Computed values

crystal & symmetry & case & theory & result \\
\hline
ordered Sn$_{0.3}$Ge$_{0.3}$Si$_{0.4}$ & Imm2 & - & SevenNet-0 (machine-learned potential) & softest optical mode frequency at q = 0 (negative if unstable) 40.55 cm^-1 \\
CsCl-type AlPd & - & +1.6% [110] uniaxial strain & MEAM (force field) & softest optical mode frequency at q = 0 (negative if unstable) 249.4 cm^-1 \\
diamond (C) & - & under biaxial strain of +0.5% in the (111) plane & DFT (PBE) & softest optical mode frequency at q = 0 (negative if unstable) 1280 cm^-1 \\
SrAg2Si2 & I4/mmm & +2% biaxial strain in the (001) plane & DFT (r2SCAN) & softest optical mode frequency at q = 0 (negative if unstable) 74.81 cm^-1 \\
GeSSe & P3m1 & - & DFT (LDA) & softest optical mode frequency at q = 0 (negative if unstable) 125.3 cm^-1 \\
γ-CuTi-type ZrAg & - & - & DFT (PBEsol) & softest optical mode frequency at q = 0 (negative if unstable) 128.3 cm^-1 \\
ordered Ge$_{0.9}$Si$_{0.1}$ & I$\bar{4}$m2 & - & GFN1-xTB (tight binding) & softest optical mode frequency at q = 0 (negative if unstable) 50.04 cm^-1 \\
1T-SnSSe & - & under biaxial strain of -2.4% in the (0001) plane & PBE+D3(BJ) & softest optical mode frequency at q = 0 (negative if unstable) 143.3 cm^-1; one-third of the trace of the high-frequency dielectric tensor 9.756 \\